Computed values

[r2SCAN+rVV10] AuHg₂ in P6₃/mmc: theoretical density = 15.78 g/cm^3, cohesive energy = 1.68 eV/atom, DOS at the Fermi level = 0.29 per eV per atom
[r2SCAN] Sr₂P(0001) surface in R-3m: work function = 2.83 eV
[r2SCAN] ZnSeO3 in Pbca: theoretical density = 4.73 g/cm^3, decomposition energy (negative if stable) = -49 meV atom⁻¹, cohesive energy = 3.70 eV/atom; vs observed: ZnSeO3 (β): density = 4.71 g/cm³
[HSE06+D3] Bi₂TeS₂ in R-3m: formation energy from the elements = -0.24 eV/atom
[r2SCAN+rVV10] Cs2WO(O2)F4 in Cmc21: atomic volume = 18.8 Å³/atom
[r2SCAN] ScCoRuSi in F-43m: shear elastic modulus = 111 GPa, elastic modulus (E) = 283 GPa
[HSE06] Ac₂Si₂S₇ in P2₁/c: theoretical bandgap energy = 3.34 eV
[r2SCAN+U] Y₆CoV₅O₂₄ in F222: formation energy from the elements = -3.00 eV/atom
[r2SCAN+U] TlBa4Mo5O20 in I41/a: theoretical density = 5.28 g/cm^3, decomposition energy (negative if stable) = 25 meV atom⁻¹
[r2SCAN+rVV10] Rh₂PtSnBi₂ in P6₃/mmc: net magnetization = 0.00 Bohr magnetons per atom
[r2SCAN+rVV10] ordered Sn₀.₅Ge₀.₅P₂N₄ in Pc: formation energy from the elements = -0.48 eV/atom
[PBEsol] Sc₂Zr₁₀Ga₄C₇Br in R-3m: atomic volume = 15.9 Å³/atom
[r2SCAN] BaCaMgH₆ in R3: atomic volume = 15.8 Å³/atom
[r2SCAN] NaAgBeSiS₄ in C222₁: net magnetization = 0.00 Bohr magnetons per atom
[r2SCAN+U] WO2 in P42/mnm: largest atomic magnetic moment = 1.01 μ_B, saturation magnetic polarisation Js = 0.67 T, abs((N_↑ − N_↓)/(N_↑ + N_↓)) at EF = 100 %, E(lowest non-FM order) − E(FM) = 19 meV per magnetic atom
[r2SCAN+rVV10] ordered CsMg₀.₅Zn₀.₅As in P-4m2: formation energy from the elements = -0.71 eV/atom
[r2SCAN+U+rVV10] CaMn2Si4O12 in P-1: exfoliation energy without dispersion correction = 3.5 meV Å⁻²
[r2SCAN] SrPt₃O₆(021) surface in Cmmm: work function = 4.79 eV
[r2SCAN] Fe2TiGa in Fm-3m: net magnetization = 0.92 Bohr magnetons per atom
[r2SCAN] Ti3Sn7O20 in Cmmm: atomic volume = 11.6 Å³/atom
[r2SCAN+rVV10] Ag₂SnTe₃ in Imm2: formation energy from the elements = -0.12 eV/atom
[r2SCAN] Hg2CdZnS4 in Pmm2, (001) surface (remark: may be polar): surface energy per unit area = 1.43 J/m^2
[r2SCAN+rVV10] CuHg2Cd8MoTe8Se4 in Cm, (110) surface: surface energy per unit area = 0.35 J/m^2
[r2SCAN+rVV10] Nd₇B₈C₈TeSeS₃ in Aea2: theoretical density = 5.89 g/cm^3, decomposition energy (negative if stable) = 28 meV atom⁻¹, DOS at the Fermi level = 0.10 per eV per atom
[r2SCAN] Ir₂Nb₉N₈ in R3m: formation energy from the elements = -1.15 eV/atom
[r2SCAN] Ta4SiTe4 in Pbam: net magnetization = 0.00 Bohr magnetons per atom
[r2SCAN] BaLaAg₁₀(120) surface in Pmmm: surface energy per unit area = 0.80 J/m^2
[r2SCAN] ordered Hf₀.₂₅Zr₀.₇₅N in Pm-3m: weighted surface energy of the Wulff shape = 1.65 J/m^2, Wulff area ratio A_{hkl}/A_total for the dominant form = 95 %, degree of flatness of the equilibrium particle shape = 1, elongation of the Wulff shape = 1, sphericity Ψ of the equilibrium particle shape = 0.82, formation energy E_f of 5 nm NPs = -1.742 eV/atom
[r2SCAN] LiPd₂Si in Fm-3m: formation energy from the elements = -0.68 eV/atom
[r2SCAN] Hf₂(BO₄)(PO₄) in I-4: atomic volume = 9.1 Å³/atom
[r2SCAN+U] CuMg₉O₁₀ in C2/m: theoretical bandgap energy = 1.66 eV
[r2SCAN] Ag₃Sn₅P₆ in R3m: theoretical density = 6.21 g/cm^3, decomposition energy (negative if stable) = 160 meV atom⁻¹, cohesive energy = 3.13 eV/atom, DOS at the Fermi level = 0.27 per eV per atom